| Compound | Space group | Functional | Remark | Result |
|---|---|---|---|---|
| Mo2RuCu | P4mm | MACE-MPA-0 (machine-learned potential) | - | elastic stiffness c11 235.5 GPa; elastic stiffness c12 225.2 GPa; elastic stiffness c13 189.3 GPa; elastic stiffness c33 288.4 GPa; elastic stiffness c44 -543.8 GPa |
| Mg4Pd2Ag3 | P-3m1 | EAM (force field) | - | elastic stiffness c11 139.2 GPa; elastic stiffness c12 65.32 GPa; elastic stiffness c13 45.73 GPa; elastic stiffness c33 163.8 GPa; elastic stiffness c44 17.06 GPa |
| NaBaAgSnS4 | I-4 | PET-OMat-S (machine-learned potential) | - | elastic stiffness c11 62.06 GPa; elastic stiffness c12 33.93 GPa; elastic stiffness c13 25.31 GPa; elastic stiffness c33 39.06 GPa; elastic stiffness c44 13.07 GPa |
| TlTaF6 | Fm-3m | SevenNet-l3i5 (machine-learned potential) | - | elastic stiffness c11 30.61 GPa; elastic stiffness c12 7.14 GPa; elastic stiffness c44 0.06 GPa |
| Ni6Cu3Sn2Sb | P-3m1 | PET-OMat-S (machine-learned potential) | - | elastic stiffness c11 231.7 GPa; elastic stiffness c12 123.0 GPa; elastic stiffness c13 93.53 GPa; elastic stiffness c33 261.4 GPa; elastic stiffness c44 27.36 GPa |
| LaAu2ZnAl2 | P-3m1 | SevenNet-l3i5 (machine-learned potential) | - | elastic stiffness c11 109.0 GPa; elastic stiffness c12 77.72 GPa; elastic stiffness c13 59.72 GPa; elastic stiffness c33 96.39 GPa; elastic stiffness c44 0.83 GPa |
| K2CdSnS4 | I-4 | PET-OMAD-S (machine-learned potential) | doubtful: the cell is unstable against strain in DFT | elastic stiffness c11 56.50 GPa; elastic stiffness c12 21.32 GPa; elastic stiffness c13 18.21 GPa; elastic stiffness c33 20.33 GPa; elastic stiffness c44 8.71 GPa |
| CaPtGe | P2_13 | SevenNet-l3i5 (machine-learned potential) | - | elastic stiffness c11 65.96 GPa; elastic stiffness c12 74.29 GPa; elastic stiffness c44 13.09 GPa; frequency of the highest optical mode at Γ in the computed cell 249.1 cm-1 |
| RbBrF2 | R-3m | PET-MAD-S 1.6 (machine-learned potential) | - | elastic stiffness c11 27.83 GPa; elastic stiffness c12 14.34 GPa; elastic stiffness c13 14.65 GPa; elastic stiffness c33 22.30 GPa; elastic stiffness c44 -1.45 GPa |
| RhCu | I4_1/amd | SevenNet-l3i5 (machine-learned potential) | - | elastic stiffness c11 201.3 GPa; elastic stiffness c12 223.4 GPa; elastic stiffness c13 163.7 GPa; elastic stiffness c33 215.3 GPa; elastic stiffness c44 44.83 GPa |
| MgFeIr2 | Fm-3m | SevenNet-0 (machine-learned potential) | - | elastic stiffness c11 193.3 GPa; elastic stiffness c12 215.9 GPa; elastic stiffness c44 32.12 GPa |
| K2Sr2Ge2O7 | P-3 | DFT (PBEsol) | doubtful: the cell is unstable against strain in DFT | elastic stiffness c11 42.18 GPa; elastic stiffness c12 36.21 GPa; elastic stiffness c13 5.07 GPa; elastic stiffness c33 56.75 GPa; elastic stiffness c44 -5.25 GPa |
| V3Ni2 | I4/mmm | MEAM (force field) | - | elastic stiffness c11 275.8 GPa; elastic stiffness c12 118.7 GPa; elastic stiffness c13 136.7 GPa; elastic stiffness c33 353.8 GPa; elastic stiffness c44 69.77 GPa |
| BaSrPdAl | R3m | PET-OMat-S (machine-learned potential) | - | elastic stiffness c11 22.50 GPa; elastic stiffness c12 7.57 GPa; elastic stiffness c13 -8.73 GPa; elastic stiffness c33 -8.09 GPa; elastic stiffness c44 -0.51 GPa |
| Rb2InBr5 | P4/mmm | PET-MAD-S 1.6 (machine-learned potential) | - | elastic stiffness c11 26.54 GPa; elastic stiffness c12 2.39 GPa; elastic stiffness c13 4.56 GPa; elastic stiffness c33 46.20 GPa; elastic stiffness c44 -0.56 GPa; frequency of the highest optical mode at Γ in the computed cell 196.1 cm-1 |
| Ti2CoAl | R3m | MACE-MPA-0 (machine-learned potential) | doubtful: it relaxed to a cell whose proportions differ from the given one's by over 8% | elastic stiffness c11 151.2 GPa; elastic stiffness c12 74.90 GPa; elastic stiffness c13 90.35 GPa; elastic stiffness c33 170.0 GPa; elastic stiffness c44 18.74 GPa |
| SrCu2Se2 | P-3m1 | MACE-MPA-0 (machine-learned potential) | doubtful: the cell is unstable against strain in DFT | elastic stiffness c11 104.8 GPa; elastic stiffness c12 38.63 GPa; elastic stiffness c13 35.86 GPa; elastic stiffness c33 109.5 GPa; elastic stiffness c44 -2.95 GPa |
| HfPdZn2 | F-43m | SevenNet-0 (machine-learned potential) | - | elastic stiffness c11 117.8 GPa; elastic stiffness c12 129.2 GPa; elastic stiffness c44 -7.59 GPa |
| NaLiCa2In2F12 | P3 | SevenNet-l3i5 (machine-learned potential) | - | elastic stiffness c11 93.03 GPa; elastic stiffness c12 91.48 GPa; elastic stiffness c13 55.79 GPa; elastic stiffness c33 105.7 GPa; elastic stiffness c44 30.03 GPa; frequency of the highest optical mode at Γ in the computed cell 421.6 cm-1 |
| Hg4Sr3ZnO8 | R-3m | MACE-MPA-0+D3(BJ) (machine-learned potential) | - | elastic stiffness c11 74.92 GPa; elastic stiffness c12 34.73 GPa; elastic stiffness c13 50.80 GPa; elastic stiffness c33 203.0 GPa; elastic stiffness c44 -0.78 GPa; frequency of the highest optical mode at Γ in the computed cell 667.0 cm-1 |
| Fe2CoNi | R3m | DFT (PBEsol) | doubtful: the cell is unstable against strain in DFT | elastic stiffness c11 193.3 GPa; elastic stiffness c12 85.33 GPa; elastic stiffness c13 39.80 GPa; elastic stiffness c33 278.1 GPa; elastic stiffness c44 -39.47 GPa |
| SrCaSi | P4/nmm | DFT (r2SCAN) | - | elastic stiffness c11 69.81 GPa; elastic stiffness c12 3.17 GPa; elastic stiffness c13 26.37 GPa; elastic stiffness c33 63.68 GPa; Poisson's ratio (Voigt–Reuss–Hill average) 0.250; aggregate compressional wave velocity V_P 4.767 km/s |
| Ag3Ga2 | R-3 | PET-MAD-S 1.6 (machine-learned potential) | - | elastic stiffness c11 93.97 GPa; elastic stiffness c12 71.29 GPa; elastic stiffness c13 62.79 GPa; elastic stiffness c33 79.85 GPa; elastic stiffness c44 -2.51 GPa |
| Au3SnBi3 | R-3 | MACE-MPA-0 (machine-learned potential) | - | elastic stiffness c11 60.67 GPa; elastic stiffness c12 61.77 GPa; elastic stiffness c13 41.68 GPa; elastic stiffness c33 55.27 GPa; elastic stiffness c44 2.05 GPa |